Q: What does PBEsol give for ZrTe (#216)?
A: The energy of formation is -0.04 eV per atom.

Q: What does PBEsol give for LaYSc2O6 (#8) (+0.75% strain applied along the [100] axis)?
A: The calculated smallest direct gap is 3.467 eV.